DFT results

The V_In-V_O complex in InGaZnO4 (#10) (with its cations ordered, on the In site with 6 O neighbours at a mean 2.19 Å and the O site with 3 In + 1 Zn neighbours at a mean 2.12 Å, net spin 1 μB at charge 0 and 0 μB at charge -1) was studied in HISS (remark: this method missed its lab check), where its (0/1−) defect level above the top of the valence band equals 1.70 eV and its (0/1−) defect level below the bottom of the conduction band equals 2.35 eV.
Within r2SCAN + T-matrix and Boltzmann transport, P_N in β-Si3N4 (#176) (6h N site, neutral, P relaxed off the site, 1e20 defects/cm³, averaged over directions) (remark: this method missed its lab check; may not be converged in the phonon mesh; this method makes the pure crystal's conductivity far too high) is found to have a defect-induced thermal resistivity at 300 K of 4.7 m K/kW.
A vacant N lattice site in wurtzite GaN (charge +3, no free-carrier scattering, 1e20 defects/cm³, averaged over directions) was studied in PBEsol (partly with r2SCAN force constants) + T-matrix and Boltzmann transport (remark: the same calculation in r2SCAN missed its lab check on dopants that give free carriers; the defect's scattering is probably a little low; a lower structure may have been missed; this charge state may not be the stable one), where its phonon thermal conductivity kph at 300 K for a Casimir length of 20 nm equals 14.3 W/mK, its phonon thermal conductivity kph at 300 K for a Casimir length of 100 nm equals 28.8 W/mK and its phonon thermal conductivity kph at 300 K for a Casimir length of 1000 nm equals 50.6 W/mK.
the gas-phase dissociative ionization e⁻ + GeH3(NEtMe) → GeH3 + NEtMe⁺ (rearranged) + 2 e⁻ was studied in CCSD(T)//ωB97X-D3(BJ) (remark: not checked against measurements), where its thermochemical threshold at 0 K equals 8.28 eV.
Within RPBE at r2SCAN's lattice, La on Al's site next to interstitial H in α-Al2O3 (R-3c) (charge -1, C1 symmetry) is found to have an average distance between the defect H and its 2 neighbouring Al atoms in a supercell of 80 lattice sites sampled at a single k-point of 1.711 angstrom.
An In atom (bonded to 6 O; 3.99 Å from the defect) at an O vacancy holding two H (charge +2; as one H on metal and a hydroxyl; the missing O was bonded to 2 In and 2 Zn; nearest metals Zn at 2.0 Å, In at 2.1 Å, In at 2.6 Å, Zn at 3.0 Å and Zn at 3.0 Å) in In-Zn-O in the amorphous phase (In:Zn at. ratio 1:2) was studied in r2SCAN meta-GGA (remark: such values missed their lab check, which had only other elements; a learned potential made the glass), where its ¹¹⁵In quadrupolar coupling constant C_Q equals -170 MHz and its asymmetry parameter of the nuclear quadrupole interaction equals 0.71.
HfF4 adsorbed on bare W(110) (coverage 0.88 per nm², intact) was studied in rev-vdW-DF2 (remark: the same calculation in r2SCAN+rVV10 missed its lab check), where its adsorption energy (negative if bound) equals -1.68 eV.
Within r2SCAN ΔSCF on r2SCAN+rVV10 geometries, an O atom (in CH2O; bonded to C, and to Si of the surface; accepting an H bond from O) of reacted HCHO (turned into CH3O2 (with OH from the slab, on Si)) on α-SiO2(0001) (quartz) with 9.7 geminal Si–OH groups per nm² (coverage 0.70 per nm²) (remark: not checked against measurements; other products may be lower) is found to have a ΔEB(O 1s) relative to C-bonded O in HCHO gas of -1.20 eV, an O 1s initial-state shift vs. C-bound O in HCHO(g) of 0.49 eV and a screening term in ΔEB(O 1s) relative to C-bound O in HCHO(g) of -1.69 eV.